DFT results

compound, system, method, remark, Bader charge of the reacting Cu atom at the transition state [e], Bader charge of the reacting C atom at the transition state [e], Bader charge of the reacting H atom at the transition state [e]
clean copper (111) surface, "reaction HfCp(NMe2)3 → C11H22HfN3* + H* (by C-H scission; HfCp(NMe2)3 = (cyclopentadienyl)tris(dimethylamido)hafnium) at a full inhibitor layer of iodoethane (bound by EtI → C2H5* + I*; 2.7 per nm²), 1.48 nm² cell", r2SCAN+rVV10, "an unconfirmed saddle; the inhibitors move aside, over an unknown barrier", 0.07, 0.56, -0.24